{"formula": "reaction SiF₃-OHf(OH)₃ + HF + H₃O⁺ (aqueous Si–O cleavage, Hf silicate cluster model)", "case": "3 extra explicit H2O, [preassociated etchant] = 1 M, associative mechanism", "xc": "PBE0-D3(BJ)/SMD//B3LYP-D4", "remark": "this method missed its lab check; the change with temperature is unreliable; the metal has fewer neighbors than in many solids, so may react far more easily than its film; the metal may hold too few waters; forms with a further bridge, which can be much lower, were left out", "base-10 logarithm of the per-bond Eyring rate in s⁻¹ at 80 °C and a pre-associated etchant concentration of 1 mol L⁻¹": 6.3}
{"formula": "3C-carborundum", "sg": "F4̄3m", "case": "nitrogen in an interstitial position, spin magnetic moments of 0 and 1 μB in charge states +1 and 0, respectively", "xc": "HISS", "remark": "the spin is unsure; such values missed their lab check", "relaxation energy in charge state +1, from the equilibrium geometry of charge state 0 [eV]": 0.49, "HR factor, q = +1, starting at the q = 0 geometry": 5.3, "effective phonon frequency ħΩ for charge state +1 in the +1/0 configuration coordinate diagram [meV]": 90, "relaxation energy in charge state 0, from the equilibrium geometry of charge state +1 [eV]": 0.52, "HR factor, q = 0, starting at the q = +1 geometry": 5.4, "effective phonon frequency ħΩ for charge state 0 in the +1/0 configuration coordinate diagram [meV]": 93}
{"formula": "first transition state of In-As bond breaking in the aqueous etching of InAs by HBr (modeled with the In(OH)₂(H₂O)-AsH₂ cluster)", "case": "3 further explicit waters, etchant at 1 mol/L, its parts already together, a path on which the metal first binds the new group; at this point: In-Br forms", "xc": "B3LYP-D4/C-PCM", "imaginary frequency magnitude [cm^-1]": 39}
{"formula": "the aqueous cleavage of the Si-O bond of Si(SiH3)3-OH (a cluster model of silicon) by F⁻", "case": "3 further explicit waters, etchant at 1 mol/L, associative path", "xc": "r2SCAN-D4/SMD//B3LYP-D4", "remark": "this method missed its lab check; the change with temperature is unreliable; rough, as its top isn't a saddle", "log10 of the pseudo-first-order Eyring rate constant per bond in s⁻¹ at 80 °C and 1 mol/L etchant": -0.4}